Calculated properties

At the HSE06 with spin-orbit coupling level, TaCu<sub>2</sub>KSe<sub>4</sub> (No. 40) shows an excess of the least direct gap over the band gap by HSE06 with spin-orbit coupling of 0.01 eV and a narrowing of HSE06's band gap by spin-orbit coupling of 0.02 eV.
According to HSE06 with spin-orbit coupling, TaCuRb<sub>2</sub>Se<sub>4</sub> (No. 70) has an excess of the least direct gap over the band gap by HSE06 with spin-orbit coupling of 0.17 eV and a narrowing of HSE06's band gap by spin-orbit coupling of 0.06 eV.
At the HSE06 with spin-orbit coupling level, CdHg<sub>2</sub>MgTe<sub>4</sub> (No. 121) shows an excess of the least direct gap over the band gap by HSE06 with spin-orbit coupling of 0.00 eV and a narrowing of HSE06's band gap by spin-orbit coupling of 0.29 eV.
According to HSE06 with spin-orbit coupling, Al<sub>4</sub>GaAgS<sub>8</sub> (No. 111) has an excess of the least direct gap over the band gap by HSE06 with spin-orbit coupling of 0.23 eV and a narrowing of HSE06's band gap by spin-orbit coupling of 0.01 eV.
At the HSE06 with spin-orbit coupling level, Nb<sub>4</sub>Bi<sub>5</sub>AgO<sub>18</sub> (No. 8) shows an excess of the least direct gap over the band gap by HSE06 with spin-orbit coupling of 0.23 eV and a narrowing of HSE06's band gap by spin-orbit coupling of 0.23 eV.
According to HSE06 with spin-orbit coupling, Hf<sub>2</sub>Y<sub>2</sub>O<sub>7</sub> pyrochlore has an excess of the least direct gap over the band gap by HSE06 with spin-orbit coupling of 0.00 eV and a narrowing of HSE06's band gap by spin-orbit coupling of 0.08 eV.
According to HSE06 with spin-orbit coupling, CaGeTe<sub>2</sub> (No. 166) has an excess of the least direct gap over the band gap by HSE06 with spin-orbit coupling of 0.00 eV and a narrowing of HSE06's band gap by spin-orbit coupling of 0.22 eV.
According to HSE06 with spin-orbit coupling, GaSb has an excess of the least direct gap over the band gap by HSE06 with spin-orbit coupling of 0.00 eV and a narrowing of HSE06's band gap by spin-orbit coupling of 0.24 eV.
At the HSE06 with spin-orbit coupling level, Bi<sub>3</sub>SbS<sub>6</sub> (No. 11) shows an excess of the least direct gap over the band gap by HSE06 with spin-orbit coupling of 0.08 eV and a narrowing of HSE06's band gap by spin-orbit coupling of 0.33 eV.
At the HSE06 with spin-orbit coupling level, Bi<sub>2</sub>O<sub>6</sub>S (No. 15) shows an excess of the least direct gap over the band gap by HSE06 with spin-orbit coupling of 0.54 eV and a narrowing of HSE06's band gap by spin-orbit coupling of 0.66 eV.
At the HSE06 with spin-orbit coupling level, PdAg<sub>2</sub>O<sub>2</sub> (No. 71) shows an excess of the least direct gap over the band gap by HSE06 with spin-orbit coupling of 1.16 eV and a narrowing of HSE06's band gap by spin-orbit coupling of 0.02 eV.
According to HSE06 with spin-orbit coupling, AgGaGeS4 (P1) has an excess of the least direct gap over the band gap by HSE06 with spin-orbit coupling of 0.00 eV and a narrowing of HSE06's band gap by spin-orbit coupling of 0.01 eV.
At the HSE06 with spin-orbit coupling level, rock-salt GeSe (No. 225) shows an excess of the least direct gap over the band gap by HSE06 with spin-orbit coupling of 0.00 eV and a narrowing of HSE06's band gap by spin-orbit coupling of 0.03 eV.
At the HSE06 with spin-orbit coupling level, Sn<sub>2</sub>ZnCdSb<sub>4</sub> (No. 82) shows an excess of the least direct gap over the band gap by HSE06 with spin-orbit coupling of 0.00 eV, a narrowing of HSE06's band gap by spin-orbit coupling of 0.25 eV and a band gap by HSE06 without spin-orbit coupling of 0.32 eV.